Simulation summary

With PET-OMat-S (machine-learned potential), we obtain for the vanadium thallium fluoride VTl2F4 (space group I4/mmm, No. 139) a frequency of the lowest Γ-point optical mode (negative values denote imaginary frequencies) of 32.79 cm-1.